Calculations on Zr3VS8 (P2/m) with r²SCAN+rVV10 yield a magnetization M of 0.08 μ_B/atom.
With DFT-PBEsol, we obtain for an isolated sheet of VWSe4 a magnetization M of 0.10 μ_B/atom.
Calculations on rhombohedral RhCo (R-3m) with DFT-PBE yield a magnetization M of 1.04 μ_B/atom.
With DFT-r2SCAN, we obtain for tetragonal Co3Ag3Sb2 (P4mm) a magnetization M of 0.59 μ_B/atom.
With revPBE, we obtain for rock-salt CoO (Fm-3m) (on the lattice of FeO) a magnetization M of 1.49 μ_B/atom.
With DFT-PBE, we obtain for orthorhombic Mn2FePtZn4 (Pmmm) (under uniaxial strain of +2% in the [100] direction, other dimensions fixed) a magnetization M of 1.12 μ_B/atom.
Calculations on hexagonal Gd2O3 (biaxial ε∥ = +1%, (0001) plane) with DFT-r2SCAN yield a magnetization M of 2.80 μ_B/atom.
Calculations on hexagonal TiCoGe (P-62m) with DFT-PBE yield a magnetization M of 0.09 μ_B/atom.
Calculations on Pb3Ru2O7 (I4/mmm) with DFT-PBEsol (remark: doubtful) yield a magnetization M of 0.13 μ_B/atom.
With DFT-r2SCAN, we obtain for tetragonal MnFeCo3Ni3 (P-4m2) (-3% equibiaxial strain in (001), other strain components zero) a magnetization M of 1.71 μ_B/atom.
Calculations on TiVS3Se (P3m1) (on the lattice of TiMoS3Se) with r²SCAN+rVV10 yield a magnetization M of 0.16 μ_B/atom.
With DFT-r2SCAN, we obtain for an isolated sheet of CoBrCl (biaxially strained in plane by +1.5%) a magnetization M of 1.00 μ_B/atom.
Calculations on orthorhombic SrNiIn4 (Cmcm) with DFT-PBE yield a magnetization M of 0.00 μ_B/atom.
With PBE+U, we obtain for orthorhombic Mg2Gd2Al (Fdd2) a magnetization M of 3.24 μ_B/atom.
Calculations on KLaFeTaO6 (P4mm) (on the lattice of KLaAlTaO6) with DFT-PBEsol yield a magnetization M of 0.27 μ_B/atom.
With DFT-PBE, we obtain for monoclinic Fe4IrPb7 (Cm) a magnetization M of 0.00 μ_B/atom.
Calculations on hcp Ni (P63/mmc) (biaxial ε∥ = +3%, (0001) plane) with DFT-PBEsol yield a magnetization M of 0.64 μ_B/atom. Experiment gives unstrained Ni (Fm-3m) a saturation moment per atom of 0.6 μB (bulk).
Calculations on tetragonal Mn2AuZn (P4/mmm) ([001]–[110] shear strain: +3.38%) with DFT-PBEsol yield a magnetization M of 0.00 μ_B/atom.
With RPBE, we obtain for a sheet of NiO a magnetization M of 0.59 μ_B/atom.
Calculations on trigonal Cu2CdSnO4 (P-3m1) (biaxial ε∥ = -0.75%, (0001) plane) with DFT (LDA) yield a magnetization M of 0.06 μ_B/atom.
Calculations on orthorhombic Sr4Y2Ni2O9 (Fmmm) with PBE+U yield a magnetization M of 0.00 μ_B/atom.
With DFT (LDA), we obtain for trigonal Cu2ZnSnO4 (P-3m1) a magnetization M of 0.00 μ_B/atom.
With PBE+U, we obtain for cubic K2AgFeF6 (Fm-3m) (+2% strain applied along the [111] axis) (remark: not the ground state) a magnetization M of 0.50 μ_B/atom.
Calculations on cubic CrP (Fm-3m) with DFT-r2SCAN yield a magnetization M of 1.47 μ_B/atom.
With DFT-PBEsol, we obtain for hexagonal CoAl2Cu (P-6m2) a magnetization M of 0.00 μ_B/atom.
With DFT-PBEsol, we obtain for orthorhombic MnFePtNi5 (Immm) (-1% strain applied along the [001] axis) a magnetization M of 1.20 μ_B/atom.
With DFT-PBEsol, we obtain for orthorhombic MnFe2 (Cmme) a magnetization M of 1.68 μ_B/atom.
With PBE+D3(BJ), we obtain for HfVS4 (P-6m2) (spins ferromagnetic) a magnetization M of 0.13 μ_B/atom.
Calculations on cubic Fe2GeN4 (Fd-3m) with optB88-vdW yield a magnetization M of 0.58 μ_B/atom.
With DFT-PBE, we obtain for cubic Pb2FeNbO6 (Fm-3m) (under an applied pressure of 5 GPa) a magnetization M of 0.50 μ_B/atom.
Calculations on rhombohedral MgCo4O8 (R3m) with DFT-r2SCAN yield a magnetization M of 0.46 μ_B/atom.
Calculations on MnNbVO6 (R3) with PBE+U yield a magnetization M of 0.18 μ_B/atom.